DFT results

crystal & symmetry & system & experiment & method & remark & formation energy [eV per atom] \\
\hline
Ti0.515Sn0.485Se2 & P-3m1, no. 164 & random alloy & - & r²SCAN+rVV10 & - & -0.84 \\
Te & R-3m, no. 166 & - & Te (amorphous): formation enthalpy = 2.7 kcal/mol (298 K, relative to crystalline Te) & r²SCAN+rVV10 & - & 0.09 \\
Lu2Ru0.5Sn1.5O7 & Fd-3m, no. 227 & random alloy & - & r2SCAN & - & -2.69 \\
Fe0.375Pb0.625S & Fm-3m, no. 225 & random alloy & - & r²SCAN+rVV10 & The cell didn't keep the structure that is given, since its atoms moved up to 1.3 Å from their sites and it was strained by 6%, so its values are those of a distorted form & -0.48 \\
TaTeS & P2_1/m, no. 11 & - & - & r²SCAN+rVV10 & - & -0.79 \\
Ba6Au2Zn & Fmmm, no. 69 & - & - & r²SCAN+rVV10 & - & -0.40 \\
C0.031Si0.969 & Fd-3m, no. 227 & random alloy & - & r2SCAN & - & 0.04 \\
TlAcI & P-3m1, no. 164 & - & - & r²SCAN+rVV10 & - & -1.11 \\
Bi2Sb6Te9 & R-3m, no. 166 & random alloy & - & r²SCAN+rVV10 & - & -0.14 \\
La2SnZrO7 & Fd-3m, no. 227 & random alloy & - & r2SCAN & - & -3.31 \\
Gd1.25Lu0.75O3 & Ia-3, no. 206 & random alloy & - & r2SCAN & - & -3.76 \\
OI-HfO2 & - & - & HfO2 (phase not stated): formation enthalpy = -266 kcal/mol (298 K) & r2SCAN & - & -3.79 \\